ZnGaInO4 (No. 10), gallium–vacancy defect pair (Ga(Zn)–Vac(Zn)), Ga and Zn ordered in rows, charge 0, spin 1/2, about Cs symmetry, nucleus: Zn with 4 O at 1.96 to 2.02 Å, 4.38 Å from the atom with the most spin / PBEsol on HSE06 geometries (remark: this charge is never the stable one; the isotropic part lacks core polarization) / isotropic ⁶⁷Zn hyperfine coupling a -3.92 MHz / axial ⁶⁷Zn hyperfine coupling b (A∥ = a + 2b) 1.02 MHz